First-principles data

| Compound | Theory | Shortest distance across the interface [Å] | Interfacial dipole [eV] |
|---|---|---|---|
| Mo2N(001)/SrHBr(001) interface | r2SCAN+rVV10 | 2.82 | 0.62 |